DFT results

hybrid DFT (HSE06) predicts that the boron-vacancy pair (B_C–V_C) in 4H-SiC (#186) (4H polytype, charge 0, spin 1/2, on the quasi-cubic site of C and the quasi-cubic site of C, about C1 symmetry, nucleus: C with 4 Si at 1.87 to 1.88 Å, 4.87 Å from the atom with the most spin) has a smallest-magnitude principal component of the carbon-13 HFC tensor of 17.8 MHz, an intermediate-magnitude principal value of the ¹³C hyperfine tensor of 18.3 MHz, a ¹³C hyperfine tensor eigenvalue with the largest absolute value of 28.6 MHz and a core-polarization correction to the ¹³C Fermi-contact hyperfine coupling of -3.16 MHz.

r2SCAN+rVV10 gives one triplet O2 molecule in organosilicate glass (SiCOH) with 25% of its bridges as Si-CH₂-Si (Si₃₂C₁₆O₄₈H₃₂ model) (most stable site in a single supercell, center 2.75 Å from the nearest unperturbed host atom, shortest guest–host distance d(O–H) = 2.65 Å) (remark: not checked against measurements; the glass is a bond-switching model; the search can miss sites where the gas takes an electron or reacts) a solution energy (relative to the free gas, negative if bound) of -0.29 eV and a ZPE correction to the solution energy of 0.02 eV.

RPBE//rev-vdW-DF2 predicts that CHC adsorbed on (100)-oriented CoSi with Co/Si termination after predeposition of 13.7 Si atoms/nm² (1.17 nm² surface supercell) (remark: the same calculation in rev-vdW-DF2 missed its lab check on clean surfaces) has a formation energy relative to CH₄(g) and H₂(g) of 3.73 eV and an adsorption energy difference from the bare surface (positive if weaker) of -0.04 eV.

DFT-LDA predicts that defective WZ Zn₀.₆₇Mg₀.₃₃O with an uncompensated vacancy fraction of 2.08% on the O sublattice (fully relaxed, single Zn₃₂Mg₁₆O₄₇ SQS) (remark: not checked against measurements) has a thickness coupling coefficient kt² of 11.4 %.

DD-r2SCAN gives the carbon-vacancy pair (C_Si–V_Si) in diamond cubic Si (lowest formation energy configuration for each q) (remark: the spin is unsure) a defect relaxation volume for q = 0 of -28.6 Å3, a lower bound over defect orientations of the formation energy change per unit tensile biaxial strain in the (001) plane, defect charge 0 of 175 meV/%, a largest (most positive or least negative) strain derivative of the formation energy among defect orientations, (001) biaxial tension, q = 0 of 321 meV/%, a strain sensitivity of the defect formation energy under [110] uniaxial tensile stress, signed minimum over orientations (q = 0) of 25 meV/% and a strain derivative of the defect formation energy for uniaxial stress along [110] (tensile strain positive), charge state 0, maximum over defect orientations of 276 meV/%.

HISS gives regular Hf–O bond near the interface between amorphous SiO₂ and amorphous HfO₂ on top of it (2.1 Å into the amorphous HfO2 from interface 1, total charge 0, reaction: among the atoms of Hf-O + H2O, a step that breaks Hf-O, Hf-O, Hf-O and O-H and forms Hf-O, Hf-O, Hf-O, Hf-O, Hf-O and O-H) (remark: one path at one site in one model; not checked against measurements) an initial-state energy relative to the isolated neutral site and gas-phase H₂O of -0.30 eV and an E_FS relative to neutral site + H₂O(g) of 1.24 eV.

r2SCAN+rVV10 predicts that the reaction HfCl4 → HfCl3* + Cl* at a full inhibitor layer of CF3COOH (bound by CF3COOH → C2O2F3* + ½ H2; 6.3 per nm²) on bare ruthenium(0001) (1.57 nm² surface unit cell) (remark: the inhibitors move aside, over an unknown barrier) has a Bader charge of the reacting Ru atom at the transition state of 0.05 e, a Bader charge of the reacting Hf atom at the transition state of 2.50 e and a Bader charge of the reacting Cl atom at the transition state of -0.64 e.

optB88-vdW//r2SCAN+rVV10 predicts that the reaction C3H9OSi* + H* → C3H10OSi at a full inhibitor layer of (dimethylamino)trimethylsilane (bound by SiMe3(NMe2) + H* → SiC3H9* + C2H7N; 2.0 per nm²) on β-Si3N4(0001) with 6.0 OH and 6.0 NH per nm² (1.50 nm² cell) (remark: r2SCAN+rVV10 missed its lab check on layers' densities and losses; the product isn't quite the equation's; the slab has a lower form) has a reaction energy to the separated products of 4.30 eV.

RPBE//rev-vdW-DF2 gives the reaction CH3C(O)CC(CH)O* → CH2C(O)CC(CH)O* + H* on Mo(110) an activation energy (E_a) relative to the adsorbed reactant state of 1.00 eV.

r2SCAN+rVV10 predicts that the reaction O-H* + MoO2Br2 → O-MoO2Br* + HBr at a full inhibitor layer of acetic acid (bound by AcOH + OH* → C2H3O2* + H2O; 5.4 per nm²) on a-Al₂O₃ (7.2 OH/nm²) (1.11 nm² surface unit cell) (remark: one patch of a glass that a learned potential made; the reference layer relaxed to a lower form; the slab has a lower form) has a Bader charge of the reacting O atom at the transition state of -1.33 e, a Bader charge of the reacting H atom at the transition state of 0.39 e, a Bader charge of the reacting Mo atom at the transition state of 2.58 e and a Bader charge of the reacting Br atom at the transition state of -0.48 e.

RPBE gives asymmetric CSL boundary of fcc Cu with an O interstitial, Σ75, 52.2°, (3 4̄ 0)/(2 1̄1 10) (site no. 87 of 96 in order of increasing energy from a machine-learning potential, 1.04 solutes per nm²) (remark: not checked against measurements) a segregation energy relative to the most stable bulk Cu site (negative = bound) of -0.19 eV.

hybrid DFT (HSE06) gives an indium vacancy in cubic InP (#216) (charge -1, spin 1, about C2v symmetry, nucleus: P with 3 In at 2.52 to 2.53 Å, 3.99 Å from the atom with the most spin, mean of 2 alike) (remark: a lower, rearranged state exists; the ground state is unsure) a net spin within the atom's Voronoi cell of 0.049 electrons, a site-projected net spin of s character (PAW sphere) of 0.006 electrons and a l = 1 component of the spin population in the atom's PAW sphere of 0.025 electrons.

HSE06 on r2SCAN geometries gives an O atom (bonded to 3 In and 1 Zn; 3.41 Å from the defect) at an O vacancy (charge 0; the missing O was bonded to 1 In, 1 Ga and 1 Zn; nearest metals Ga at 1.4 Å, Zn at 1.8 Å, In at 2.2 Å, Zn at 3.0 Å and In at 3.5 Å) in low-density amorphous InGaZnO₄ (5.24 g/cm³) (remark: such values missed their lab check; a learned potential made the glass) a C_Q(¹⁷O) of 3.74 MHz.

transition-state theory on HSE06-D3(BJ)//r2SCAN+rVV10 with a ωB97M-V cluster correction predicts that the etch step (*O)3SiBr + H2O(g) → (*O)2SiBr(OH) + *OH (H2O breaking the Si-O back bond) on hydroxylated α-cristobalite SiO₂(101) (4.9 OH/nm², single silanols) (1.63 nm² supercell) (remark: r2SCAN+rVV10 missed its lab check on barriers; a lower path may exist) has a log10 of the reaction rate per free site in s⁻¹ from the gas phase at 1 Torr and 25 °C of -21.0, a log10 of the reaction rate per free site in s⁻¹ from the gas phase at 1 Torr and 250 °C of -11.2, a log10 of the reaction rate per free site in s⁻¹ from the gas phase at 1 Torr and 600 °C of -5.9, a log10 of the rate constant in s⁻¹ for passage from the adsorbed state through the TS at 25 °C of -19.8, a log10 of the rate constant in s⁻¹ for passage from the adsorbed state through the TS at 250 °C of -6.3 and a log10 of the rate constant in s⁻¹ for passage from the adsorbed state through the TS at 600 °C of 0.9.

r2SCAN+rVV10 gives polar orthorhombic HfO₂ (space group 29) with cation-site Yb at 6.25% and compensating O vacancies on 1.56% of the O sublattice (cell and ions relaxed to zero stress, single Hf₃₀Yb₂O₆₃ SQS cell, single-domain state, 1 along the long axis, 3 along P measured from the fluorite phase) (remark: not checked against measurements) a piezoelectric tensor component e33 of -1.30 C/m², a piezoelectric tensor component e31 of -1.32 C/m², a piezoelectric tensor component e32 of -1.36 C/m², a piezoelectric tensor component e15 of -0.18 C/m² and a piezoelectric tensor component e24 of 0.61 C/m².

PBE0-D3(BJ)/SMD//B3LYP-D4 gives the aqueous cleavage of the Si-O bond of Si(OH)2F-OSiH3 (a cluster model of SiO2) by water (helped by H2PO4⁻) (3 further explicit waters, etchant at 1 mol/L, associative path) (remark: this method missed its lab check; the change with temperature is unreliable) a base-10 logarithm of the per-bond Eyring rate in s⁻¹ at 80 °C and an etchant concentration of 1 mol L⁻¹ of 4.2 and a base-10 logarithm of the per-bond Eyring rate in s⁻¹ at 160 °C and an etchant concentration of 1 mol L⁻¹ of 3.9.